compound & case & theory & remark & computed mean energy of the second-lowest majority-spin Mo d level in the gap (above the valence band edge) [eV] & computed bottom of the second-lowest majority-spin Mo d level in the gap (above the valence band edge) [eV] & computed top of the second-lowest majority-spin Mo d level in the gap (above the valence band edge) [eV] & filling of the second-lowest majority-spin Mo d level in the gap [%] & share on Mo of the second-lowest majority-spin Mo d level in the gap [%] \\
\hline
MgZnO$_2$ in space group Pmc2₁ doped to 1.3×10²¹ cm⁻³ with Mo on the Mg sublattice (6.25% of sites) & ordered alloy, periodic array of neutral dopants, at the undoped r2SCAN lattice, site symmetry 1, no spin-orbit coupling & HSE06 on r2SCAN geometries & not checked against measurements; another form is close in energy, and other methods may prefer it & 2.97 & 2.96 & 2.98 & 100 & 70 \\